Computed values

DFT-r2SCAN predicts that SrMgSnZrO6 (No. 82) (remark: doubtful: the cell and its end members may not have kept one structure) has a ΔE_mix vs. I4/m Sr2SnZrO6 and I4/m Mg2SnZrO6 of -19.46 meV/atom.